DFT results

| Crystal | Symmetry | Functional | Result |
|---|---|---|---|
| Mn3 O8 Sr2 | C2/m | r2SCAN+U | total magnetic moment per atom 0.00 Bohr magnetons per atom |
| Ta4MoCr | P4/mmm | r²SCAN | average Bader volume of Ta 17.0 Å^3; average Bader volume of Mo 17.5 Å^3; average Bader volume of Cr 13.7 Å^3 |